Computed values

sphalerite-type cadmium(II) telluride, F at an interstitial site (F_i) / r2SCAN+rVV10 with HSE06 band edges (remark: a lower state may be missing; a further charge may be stable) / highest stable charge state: 1 e / minimum stable charge state: -1 e
cubic boron monoarsenide [F-43m, no. 216], Ca-for-B substitution (Ca_B) / DD-RSH-CAM (remark: this method missed its lab check) / highest stable charge state: 1 e / minimum stable charge state: -1 e
Dy2O3 [Ia-3], interstitial K / HSE (remark: a lower state may be missing; the carriers may be the host's own; a further charge may be stable; this method missed its lab check) / highest stable charge state: 1 e / minimum stable charge state: 0.00 e
corundum-type gallia, Gd-for-Ga substitution (Gd_Ga) / DD-RSH-CAM (remark: a further charge may be stable) / highest stable charge state: 1 e
CdI2-type hafnium disulphide, Ti-for-Hf substitution (Ti_Hf) / r2SCAN+rVV10 with HSE06 band edges (remark: this method missed its lab check) / highest stable charge state: 0.00 e / minimum stable charge state: -1 e
rock salt lead(II) selenide, C at an interstitial site (C_i) / HSE (remark: a lower state may be missing; a charge may not be stable; a further charge may be stable; this method missed its lab check) / highest stable charge state: 4 e / minimum stable charge state: -2 e
Zn3MgSe4 [P-43m, no. 215], Na-for-Zn substitution (Na_Zn), ordered alloy / DD-RSH-CAM (remark: a lower state may be missing; a further charge may be stable; this method missed its lab check) / highest stable charge state: 1 e / minimum stable charge state: -1 e
zinc blende aluminium phosphide [F-43m, no. 216], Ba-for-Al substitution (Ba_Al) / r2SCAN with HSE06 band edges (remark: a charge may not be stable; this method missed its lab check) / highest stable charge state: 3 e